Simulation summary

| crystal | system | functional | remark | relative energy with respect to the wurtzite phase [meV per formula unit] |
|---|---|---|---|---|
| layered hexagonal (held flat) AlN with Ti on 2.08% of the cation sites and C on 2.08% of the anion sites | stress-free, one quasi-random Al47TiCN47 cell | r2SCAN | not checked against measurements | 215.8 |
| zinc blende AlN with Mg on 12.5% of the cation sites and Hf on 12.5% of the cation sites | stress-free, one quasi-random Al36Mg6Hf6N48 cell | LDA | not checked against measurements | 108.9 |
| rock salt Al0.75Sc0.25N with Mg on 8.33% of the cation sites and Zr on 8.33% of the cation sites | stress-free, one quasi-random Al28Sc12Zr4Mg4N48 cell | PBEsol | the same calculation in r2SCAN+rVV10 missed its lab check | -10.9 |
| NaCl-type GaN with 12.5% Li and 25% Si substitution on the cation sublattice | stress-free, one quasi-random Ga30Si12Li6N48 cell | HSE06 on r2SCAN+rVV10 geometries | the same calculation in r2SCAN+rVV10 missed its lab check | 711.0 |
| AlN with 8.33% of anion sites occupied by As, in the layered hexagonal form held flat | stress-free, Al48N44As4 cell | r2SCAN+rVV10 | not checked against measurements | 343.5 |
| rock salt GaN with Be on 12.5% of the cation sites and Hf on 12.5% of the cation sites | stress-free, one quasi-random Ga36Be6Hf6N48 cell | HSE06 on r2SCAN+rVV10 geometries | the same calculation in r2SCAN+rVV10 missed its lab check | 656.5 |
| rock salt GaN with Ca on 12.5% of the cation sites and Sn on 12.5% of the cation sites | stress-free, one quasi-random Ga36Ca6Sn6N48 cell | PBEsol | the same calculation in r2SCAN+rVV10 missed its lab check | 529.1 |
| NaCl-type GaN with 8.33% Be and 8.33% Ti substitution on the cation sublattice | stress-free, one quasi-random Ga40Be4Ti4N48 cell | r2SCAN+rVV10 | this method missed its lab check | 742.1 |
| h-BN-like Zn₀.₆₇Mg₀.₃₃O with 4.17% Sr substitution on the cation sublattice, layers constrained to be planar | stress-free, one quasi-random Zn30Mg16Sr2O48 cell | HSE06 on r2SCAN+rVV10 geometries | not checked against measurements | 78.8 |
| zinc blende GaN:P with P on 2.08% of anion sites | stress-free, Ga48PN47 cell | HSE06 on r2SCAN+rVV10 geometries | not checked against measurements | 16.2 |
| Mg-W co-doped h-BN-like AlN (6.25% Mg, 2.08% W of cation sites), constrained to be planar | stress-free, one quasi-random Al44Mg3WN48 cell | LDA | not checked against measurements | 133.8 |
| rs-AlN with 8.33 cation% Sb | stress-free, one quasi-random Al44Sb4N48 cell | LDA | the same calculation in r2SCAN+rVV10 missed its lab check | 327.6 |